Calculated properties

Calculations on Pb3ZrSn2O9 in Cm with PBEsol (remark: doubtful) yield a CBM effective mass of 0.38 m0.
Calculations on K2TaNbO6 in P4mm (under uniaxial strain of -0.75% in the [100] direction) with PBE (remark: doubtful) yield a CBM effective mass of 0.42 m0.
With PBE, we obtain for TaNb3N4 in C2 (+2.25% shear strain between [100] and [001]) (remark: doubtful: the k-points may have missed a band edge, or a crossing of bands) a CBM effective mass of 0.51 m0.
Calculations on cubic CsCdCl3 in Pm-3m with PBE yield a CBM effective mass of 0.25 m0.
With r²SCAN+D3(BJ), we obtain for Ga4Se3S in P3m1 (-1.5% isotropic strain within the (0001) plane) a CBM effective mass of 0.50 m0.
Calculations on CdZnGe4O10 in Amm2 (-2.4% isotropic strain within the (001) plane) with PBEsol yield a CBM effective mass of 0.22 m0.
With GFN1-xTB (tight binding), we obtain for SnSi4Ge5 in I-4 (-1% uniaxial strain along [001]) a CBM effective mass of 0.33 m0.
With PBEsol, we obtain for InAlS3 in P63/mmc a CBM effective mass of 0.13 m0.
With LDA, we obtain for SnSSe in P-3m1 (+1.5% isotropic strain within the (0001) plane) a CBM effective mass of 0.29 m0.
Calculations on HfSi7C8 in P3m1 with PBE yield a CBM effective mass of 0.49 m0.
Calculations on ZnSnO3 in R3c (+1% isotropic strain within the (0001) plane) with PBE+D3(BJ) yield a CBM effective mass of 0.18 m0.
With GFN1-xTB (tight binding), we obtain for ZrSi4C5 in P3m1 a CBM effective mass of 1.76 m0.
With PBEsol, we obtain for Hg2CrO4 in C2/c a CBM effective mass of 0.69 m0.
With r²SCAN, we obtain for InCu7O4 in P2/m a CBM effective mass of 0.21 m0.
With mBJ, we obtain for GaAl2Sb2As in P3m1 (remark: doubtful: the gap is so narrow that the bands may be inverted) a CBM effective mass of 0.07 m0.
Calculations on Ge2N2O in Cc (under uniaxial strain of +0.5% in the [010] direction) with WC yield a CBM effective mass of 0.33 m0.